Simulation summary

## monoclinic CaCd(SeO3)2 (#14)
HSE06 hybrid DFT results
calculated least direct gap: 5.39 eV

## orthorhombic YFe2Co3 (#65)
r2SCAN meta-GGA results
magnetic moment: 1.66 μB/atom

## tetragonal Zn3MnS4 (#121)
r2SCAN meta-GGA results
formation energy: -1.00 eV/atom

## hexagonal UPt2B (#180)
r2SCAN meta-GGA results
formation energy: -0.75 eV/atom

## monoclinic CaBeAs2 (#11)
r2SCAN meta-GGA results
formation energy: -0.79 eV/atom

## NaV2O4 (C2/m)
DFT (PBE) results
magnetic moment: 0.00 μB/atom

## hexagonal Hf3Ti2Rh3 (#193)
r2SCAN meta-GGA results
remark: the magnetic order is undecided
magnetic moment: 0.15 μB/atom

## CsTlPdF6 (F-43m)
r2SCAN meta-GGA results
formation energy: -2.03 eV/atom

## cubic Li2Ni2ZnGa3 (#224)
DFT (PBE) results
formation energy: -0.36 eV/atom

## orthorhombic TlFeOF2 (#74)
r2SCAN+U results
calculated least direct gap: 2.01 eV

## LiBaAs (P63/mmc)
DFT (PBE) results
magnetic moment: 0.00 μB/atom

## CaNi4P2 (P42/mnm)
r2SCAN meta-GGA results
formation energy: -0.72 eV/atom